First-principles data

crystal	case	theory	remark	oxygen-17 quadrupolar coupling C_Q [MHz]
amorphous InGaZnO₄ cooled from the melt at 270 K/ps	O atom (bonded to 1 In and 2 Ga; 3.44 Å from the defect) at an O vacancy holding two H (charge +2; as one H on metal and a hydroxyl; the missing O was bonded to 2 In and 2 Zn; nearest metals Zn at 1.7 Å, Zn at 1.9 Å, In at 2.9 Å, In at 3.4 Å and Ga at 3.5 Å)	HSE06 on r²SCAN geometries	such values missed their lab check; a learned potential made the glass; includes a lasting rearrangement of the glass	4.59